Crystal & Symmetry & Case & Theory & Remark & Result \\
\hline
amorphous In-Ga-Zn-O (In:Ga:Zn = 1:3:2) & - & O atom (neighbours Zn at 2.00 Å (which has 5 O), Ga at 2.00 Å (5 O), Zn at 2.01 Å (4 O), Zn at 2.04 Å (5 O)), defect-free melt-quenched model 4, after rearrangement to a lower-energy configuration, 1 eV broadening, energies calibrated against the measured peak of ZnO & r2SCAN with half a core hole & not checked against measurements; a learned potential made the glass & X-ray absorption cross-section σ at O K-edge peak 1 of 3 0.99 Mb; O K-edge absorption cross section at the 2nd of 3 peaks 0.86 Mb; maximum cross-section of the 3rd of 3 peaks in the O K-edge absorption spectrum 1.23 Mb \\
amorphous SiO2 with 4.1 OH per nm² & - & reaction [C4H10O2Si]H* + MoCl5 → [C4H10O2Si]MoCl4* + HCl at a full inhibitor layer of butyltrihydroxysilane (bound by Si(nBu)(OH)3 + H* → SiC4H11O2* + H2O; 2.8 per nm²), 1.45 nm² cell & HSE06-D3(BJ)//r2SCAN+rVV10 & not checked against measurements; an unconfirmed saddle; one patch of a glass that a learned potential made; the slab has a lower form & transition-state energy relative to the separated reactants -0.07 eV; transition-state energy relative to the adsorbed state 1.06 eV \\
the gas-phase ion-pair formation e⁻ + CH2(SiH3)2 → CH2SiH3⁺ (rearranged) + SiH3⁻ + e⁻ & - & parent molecule: 1,3-disilapropane & CCSD(T)//ωB97X-D3(BJ) & not checked against measurements & 0 K thermochemical threshold energy 9.33 eV \\
Al-doped, O-deficient tetragonal Hf$_{0.5}$Zr$_{0.5}$O$_2$ (P42/nmc) with Al on 6.25% of cation sites and compensating vacancies on 1.56% of O sites & - & ε$_{xx}$ = ε$_{yy}$ = -3% referred to the polar phase's (001) plane, this phase's own lowest-energy orientation, one SQS realization, Hf$_{15}$Zr$_{15}$Al$_2$O$_{63}$ & DFT-LDA & not checked against measurements & mean electronic dielectric constant 5.26 \\
Si(100)-(2×1), with one H on each dimer atom & - & C atom (in C2H5; bonded to 2 H and C, and to Si of the surface) of reacted C2H4 (turned into C2H5 (with H from the slab, on Si)), coverage 0.85 per nm² & PBEsol ΔSCF on r2SCAN+rVV10 geometries & not checked against measurements; other products may be lower & C 1s core-level shift (CLS) from the line of C with bonds to 2 H and to C in gas-phase C$_2$H$_4$ -2.10 eV \\
aqueous acid–base equilibrium [MoCl(OH)$_3$(H$_2$O)$_2$] ⇌ H⁺ + [MoCl(OH)$_4$(H$_2$O)]⁻ & - & - & ωB97M-V/SMD//B3LYP-D4 with 12 explicit outer waters & this method missed its lab check; the method's mean absolute error on like measurements is 1.6 log units & −log K$_a$ at 25 °C 5.3; standard-state reaction Gibbs free energy (25 °C) 30.4 kJ/mol \\
amorphous In2O3 & - & O atom (of a hydroxyl; neighbours In at 2.14 Å (which has 5 O), In at 2.25 Å (6 O); H at 0.989 Å; 0.99 Å from the defect) at interstitial H (charge +1; as a hydroxyl; nearest metals In at 2.7 Å, In at 2.7 Å, In at 2.8 Å, In at 3.1 Å and In at 3.3 Å), 1 eV broadening, energy scale calibrated to ZnO's measured peak & LAK with a full core hole on r2SCAN geometries & not checked against measurements; a learned potential made the glass; includes a lasting rearrangement of the glass & X-ray absorption cross-section σ at O K-edge peak 1 of 2 0.77 Mb; O K-edge absorption cross section at the 2nd of 2 peaks 1.47 Mb \\
ScCp2Cl adsorbed on Al/Sc-terminated Al3Sc(111) & - & - & rev-vdW-DF2 & this method missed its lab check & adsorption energy ΔE$_{ads}$ (exothermic negative) -1.40 eV; formation energy (reference phases: Sc(s), CH$_4$(g), HCl(g), H$_2$(g)) 6.25 eV \\
product complex of the gas-phase protolysis IrCp(CO)2 + N2H4 → Ir(NH2NH)(CO)2 + CpH & - & multiplicity: singlet & ωB97X-D3(BJ) & - & distance between the Ir and C atoms whose bond is broken in the reaction 2.22 Å; Mayer bond order of the reaction's scissile Ir–C bond 1.12; distance between the H and N atoms whose bond is broken in the reaction 4.71 Å; Mayer bond order of the reaction's scissile H–N bond 0.00; Ir–N distance (bond formed in the reaction) 1.98 Å; iridium-nitrogen bond order from Mayer analysis for the bond that the reaction forms 0.81 \\
tetragonal (P42/nmc) Hf0.5Zr0.5O2 with Sr on 3.12% of the cation sites and compensating vacancies on 1.56% of the O sites & - & clamped to the polar phase's (111) plane at -3% biaxial strain, in its own lowest orientation, one quasi-random Zr16Hf15SrO63 cell & r2SCAN+rVV10 & the tetragonal cell is distorted, and is tetragonal only on average & average Bader charge of Sr 1.59 e; average Bader charge of Hf 2.72 e; average Bader charge of Zr 2.68 e; average Bader charge of O -1.35 e \\
perovskite BaTiO3 with 5 Zr for Ti in 8 formula units & - & one quasi-random cell, stress-free, space group Amm2 & r2SCAN+rVV10 & not checked against measurements; functionals give different space groups & maximum deviation of oxygen from its ideal crystallographic position 0.10 Å \\
isolated neutral Mo–Cs atom pair & - & classical trajectories on the repulsive branch of the lowest potential curve found, Cs impinging on stationary Mo, laboratory impact energy & scalar-relativistic r2SCAN & not checked against measurements & nuclear stopping cross-section S$_n$(E) at E = 239 eV 659 eV Å²; nuclear stopping cross-section S$_n$(E) at E = 716 eV 1250 eV Å²; nuclear stopping cross-section S$_n$(E) at E = 2385 eV 2280 eV Å²; nuclear stopping cross-section S$_n$(E) at E = 7155 eV 3680 eV Å² \\
reaction Ni(dmap)2(g) + 1/2 Si2H6(g) → NiSi(s) + 2 CH3N(CH3)CH2C(CH3)O(g) + 5/2 H2(g) & - & dmap: 1-dimethylamino-2-propoxide & CCSD(T) with measured sublimation enthalpies and rev-vdW-DF2's formation energy of the solid & - & Δ$_r$H(298 K) 0.08 eV \\
Mo(110) (clean surface) & - & reaction Mo(NMe2)4 → Mo(NMe2)3* + NMe2* (Mo(NMe2)4 = tetrakis(dimethylamido)molybdenum) at a full inhibitor layer of bis(dimethylamino)dimethylsilane (bound by SiMe2(NMe2)2 → SiC6H17N2* + ½ H2; 2.0 per nm²), less one molecule per cell,, 1.54 nm² surface unit cell, gas-phase pressure of 10 Pa & transition-state theory on r2SCAN+rVV10 & not checked against measurements; from a constrained structure, not a true saddle; the inhibitors move aside, over an unknown barrier; with estimated vibrations & Arrhenius activation energy for reaction from the adsorbed state (250 °C) 0.33 eV; log10 of the attempt frequency for reaction from the adsorbed state in s⁻¹ at 250 °C 13.1; log10 of the forward rate constant from the adsorbed state (s⁻¹) at 250 °C 9.9; common logarithm of the rate coefficient for the reverse process (per second) at 250 °C 6.8; log10 of the forward rate per site in s⁻¹ at 250 °C, ignoring the reverse reaction 4.1 \\
bare W(110) & - & tetraisopropoxohafnium adsorbed on a full inhibitor layer of bis(dimethylamino)dimethylsilane (bound by SiMe2(NMe2)2 → SiC4H12N* + C2H6N*; 1.3 per nm²), 1.48 nm² cell & r2SCAN+rVV10 & - & nearest molecule-to-inhibitor H-H distance 2.17 Å; height of the precursor Hf atom above the topmost heavy atom of the undisturbed layer 2.9 Å; Bader net charge of the adsorbate -0.02 e \\
the gas-phase reaction Ir(C2H4)2Cp → Ir(C2H4)2 + Cp & - & - & a collision-limit estimate on CCSD(T)//PBE0-D3(BJ) with Lindemann falloff & not checked against measurements & decadic logarithm of the maximum rate coefficient in s⁻¹ at 300 °C in 100 Pa of N$_2$ -13.8 \\
gaseous SiEtF2⁺ & - & singlet, cation of: ethyldifluorosilicon & ωB97X-D3(BJ) & - & zero-point energy 1.966 eV \\
the gas-phase dissociative electron attachment e⁻ + Te(OH)(OiPr) → Te(OH)⁻ + OiPr & - & - & r2SCAN-D4//ωB97X-D3(BJ) & not checked against measurements & 0 K thermochemical threshold energy 0.56 eV \\
isolated neutral S–Cd atom pair & - & lowest electronic state found, relative to the separated-atom limit & scalar-relativistic PBE0 & not checked against measurements & energy relative to the separated atoms at R = 1.2 Å 46.23 eV; energy relative to the separated atoms at R = 1.3 Å 30.07 eV; energy relative to the separated atoms at R = 1.4 Å 19.28 eV; energy relative to the separated atoms at R = 1.5 Å 11.98 eV; energy relative to the separated atoms at R = 1.6 Å 7.054 eV; energy relative to the separated atoms at R = 1.8 Å 1.615 eV \\
stack of monoclinic HfO2(001) between TaN(001) electrodes & - & IF1 & LAK & one small model of the interface; the same calculation in HSE06 failed its lab check & Φ$_{Bn}$ = E$_C$(oxide) − E$_F$(metal) 0.70 eV \\
gas-phase reaction Ge(OMe)2 → GeH(OMe) + HCHO & - & - & ωB97M-V//PBE0-D3(BJ) & not checked against measurements & molar enthalpy of reaction, Δ_rH_m, at 298 K 191.2 kJ/mol; Gibbs free energy of reaction at 298 K and 1 bar 147 kJ/mol; Gibbs free energy of reaction at 500 K and 1 bar 116 kJ/mol; Gibbs free energy of reaction at 700 K and 1 bar 85 kJ/mol \\
the gas-phase dissociative electron attachment e⁻ + TiCl2I → TiClI + Cl⁻ & - & - & PBE0-D3(BJ)//ωB97X-D3(BJ) & not checked against measurements & 0 K thermochemical threshold energy 0.88 eV \\
the gas-phase reaction HfCl4(py) → HfCl4 + pyridine & - & py: pyridine & a collision-limit estimate on ωB97M-V//PBE0-D3(BJ) & not checked against measurements & log10 k$_∞$ (s⁻¹), upper bound, 200 °C 7.1; log10 k$_∞$ (s⁻¹), upper bound, 300 °C 9.0; log10 k$_∞$ (s⁻¹), upper bound, 400 °C 10.3 \\
isolated neutral Zn–Kr atom pair & - & lowest electronic state obtained, classical binary collision, repulsive part of the potential only, energy in the centre-of-mass frame & scalar-relativistic LDA & not checked against measurements & elastic momentum-transfer cross section Q$_m$ at 100 eV 3.93 Å²; elastic momentum-transfer cross section Q$_m$ at 300 eV 2.42 Å²; elastic momentum-transfer cross section Q$_m$ at 1000 eV 1.36 Å²; elastic momentum-transfer cross section Q$_m$ at 3000 eV 0.706 Å² \\
bare Ir(111) slab & - & C atom (bonded to H, 2 C and Ru; one of 6 alike) of intact adsorbed RuCp2, areal coverage of 0.98 per square nanometer & r2SCAN on r2SCAN+rVV10 geometries & partly dissociated, with a bond stretched by over 18%; at best metastable, as a reacted form is lower & ground-state Bader charge of C -0.15 e; Bader charge on C in the core-hole state, including the charge of the hole -1.23 e; ΔN$_{Bader}$ of the adsorbate (core-hole state minus ground state, overestimates charge transfer) 0.90; highest minus lowest initial-state C 1s core-level shift (CLS) among like atoms 0.50 eV \\
ferroelectric Pca2_1 Hf$_{0.5}$Zr$_{0.5}$O$_2$(001) film sandwiched between W(110) electrodes under short-circuit conditions & - & 8 cation planes thick, ordered alloy, bcc W strained to fit the film, abrupt single-domain model, polarization counted from cubic fluorite, with 1/2 N added for each outermost cation at its top interface, at the bottom electrode & r2SCAN+rVV10 & this method missed its lab check; includes any change in the interface's bonding & change in electron barrier height on polarisation reversal (pointing away from the electrode minus towards it) -0.30 eV; n-type SBH difference between polarization states (away from minus toward the electrode, scaled to large film thickness) -0.29 eV; effective screening length λ -0.023 Å \\
ordered Hf$_{0.5}$Zr$_{0.5}$O$_2$ & Pc & Hf-site Pt, total spin moment of 1 μB in the -1 charge state and 0 μB in the -2 charge state, with a metastable structure in the -2 charge state & hybrid DFT (HSE06) & such values missed their lab check & Franck–Condon relaxation energy in charge state -1 after a vertical transition from charge state -2 1.39 eV; Franck–Condon relaxation energy in charge state -2 after a vertical transition from charge state -1 1.48 eV \\
HBr on TiN(111) covered by a full layer of O at the positions the next N atoms would take & - & 1.08 intact molecules per nm² & r2SCAN+rVV10 & an idealized termination & shortest H-bond distance r(H···O), adsorbate Br-H donor 2.05 Å; largest Δr(Br–H) upon adsorption 0.009 Å \\
the reaction CCCHCHCCC* → CCHCHCC* + C2* on Ru(0001) & - & - & harmonic transition-state theory on r2SCAN+rVV10//rev-vdW-DF2 & the same calculation in rev-vdW-DF2 missed its lab check on barriers; the barrier may be too low, as DFT didn't follow the whole path & log10 of the forward rate constant in s⁻¹ at 200 °C 0.4; log10 of the forward rate constant in s⁻¹ at 300 °C 2.6; log10 of the forward rate constant in s⁻¹ at 400 °C 4.1; base-10 logarithm of the per-site reverse rate constant in s⁻¹ at 300 °C and unit coverages 0.8 \\
S on O's site near the interface of amorphous Al2O3 on monolayer MoS2 & - & 1.0 Å into the amorphous Al2O3 from interface 1, at a site bonded to 3 Al, Fermi level at the VBM of monolayer MoS2, against orthorhombic S8 and O2 molecules & HSE06+D3(BJ) & one site in one model; includes a wider rearrangement of the stack; not converged with the cell's size; not checked against measurements & E$_{form}$(q = +2) 1.44 eV; E$_{form}$(q = +1) 2.32 eV \\
molecular O$_2$ interstitial defect in a-Ga$_2$O$_3$ & - & next to a void, where at charge 0 it settles as molecular O$_2$ in the triplet state, both O atoms lacking bonds to metal cations & HISS & a learned potential made the glass; not checked against measurements, and a related check on crystals missed; one site in one model & E$_c$ − ε(2-/0) 1.39 eV; E$_c$ − ε(1-/0) 1.56 eV; E$_c$ − ε(2-/1-) 1.23 eV \\
the reaction MoH2Cp2(g) + Si2H6(g) → MoSi2(s) + CpH(g) + 5/2 C2H2(g) + 7/2 H2(g) & - & - & r2SCAN+rVV10//rev-vdW-DF2 & this method missed its lab check, putting depositions too far uphill & reaction energy without zero-point or thermal corrections 3.90 eV; reaction free energy at 200 °C with each gas at 1 bar 0.33 eV; reaction free energy at 300 °C with each gas at 1 bar -0.35 eV; reaction free energy at 400 °C with each gas at 1 bar -1.03 eV \\